Calculated properties

MnAsO4 (manganese(III) arsenate) (P21/c) / r2SCAN+U / shear modulus μ: 46 GPa / E: 114 GPa
Rh2SnAs (Pmn21) / r²SCAN / shear modulus μ: 64 GPa / E: 169 GPa
CrTa11N12 (R32) / GGA-PBEsol / shear modulus μ: 246 GPa / E: 599 GPa
PdBe2 (Fddd) / r²SCAN / shear modulus μ: 77 GPa / E: 200 GPa
MnPt15Se16 (Fmm2) / r²SCAN / shear modulus μ: 24 GPa / E: 66 GPa
FeCo3Al2 (P-3m1) / r²SCAN / shear modulus μ: 117 GPa / E: 293 GPa
Na3GeTe3 (P21/c) / r2SCAN+rVV10 / shear modulus μ: 10 GPa / E: 26 GPa
SnVO4 (Cmmm) / r²SCAN / shear modulus μ: 117 GPa / E: 301 GPa
NdPd3Si2 (Imma) / r²SCAN / shear modulus μ: 57 GPa / E: 152 GPa
CuInTe2 (I-42d) / r²SCAN / shear modulus μ: 22 GPa / E: 57 GPa; vs expt.: Young's modulus 64 GPa (chalcopyrite, ultrasound)
Ni5Si (Cmmm) / r²SCAN / shear modulus μ: 98 GPa / E: 258 GPa
ThTi2O6 (C2/m) / r²SCAN / shear modulus μ: 69 GPa / E: 182 GPa